Task: estimate the PBE+D3(BJ) result for orthorhombic W3MoSe6Te2 (Pmm2).
Answer: lowest optical phonon frequency at Γ (imaginary shown as negative) 27.22 1/cm